First-principles data

DFT (LDA) gives Ba2SrTl3S3Cl3 (Cm) a volume of 30.1 Å³/atom.

PET-OMAD-S (machine-learned potential) predicts that Tl$_4$As$_3$Bi (No. 215) has a shear modulus (Hill average) of 14.35 GPa, a Young's modulus (Hill average) of 38.44 GPa, an elastic constant C11 of 51.60 GPa, an elastic constant C12 of 34.20 GPa, an elastic constant C44 of 20.06 GPa and a Poisson's ratio (Hill average) of 0.340.

LAK predicts that Ru$_{10}$SiGe (No. 12) (remark: doubtful: it includes the strain energy of another functional's geometry) has an energy of mixing from Ru5Si and Ru5Ge in the Cmmm structure of 2.137 meV/atom.

MACE-MPA-0+D3(BJ) (machine-learned potential) gives Sr$_2$La$_2$O$_2$S$_3$ (No. 12) a shear modulus (Hill average) of 24.96 GPa, a Young's modulus (Hill average) of 63.90 GPa, a Poisson's ratio (Hill average) of 0.280, a longitudinal speed of sound in a polycrystal of 4.301 km/s, a transverse speed of sound in a polycrystal of 2.377 km/s and an elastic Debye temperature of 272.3 K.

DFT (LDA) gives TaNbSi$_3$C$_5$ (No. 156) (at a pressure of 1.5 GPa) a volume of 11.5 Å³/atom.

DSH gives Al2Te3 (Imm2) a computed smallest direct gap of 2.009 eV. When Al2Te3 (hexagonal, P63mc) is measured, the band gap is 2.2 eV.

DFT (r2SCAN) predicts that Pt$_2$SeS (No. 69) has a formation energy of -0.45 eV/atom.

hybrid DFT (HSE06) predicts that TaMoSi$_2$ (No. 25) has a density of states within about 0.2 eV of the Fermi level of 0.424 states/eV per atom and a mean Fermi velocity of 5.541 10⁵ m/s.